DFT results

| Formula | Case | Theory | Remark | Molecular adsorption energy (negative if bound) [eV] |
|---|---|---|---|---|
| amorphous SiO2 surface bearing 4.1 OH groups per nm² | trimethylaluminium adsorbed on a full inhibitor layer of acetic acid (bound by AcOH + OH* → C2H3O2* + H2O; 3.4 per nm²), less one molecule per cell,, in-plane cell area 1.45 nm² | ωB97M-V//r2SCAN+rVV10 | not checked against measurements; one patch of a glass that a learned potential made; the slab has a lower form | -1.11 |
| clean Ru(0001) surface | (1-ethyl-1,4-cyclohexadiene)(ethylbenzene)ruthenium adsorbed on a full inhibitor layer of bis(dimethylamino)dimethylsilane (bound by SiMe2(NMe2)2 → SiC6H17N2* + ½ H2; 1.9 per nm²), less one molecule per cell,, in-plane cell area 1.57 nm² | r2SCAN+rVV10 | not checked against measurements | -1.60 |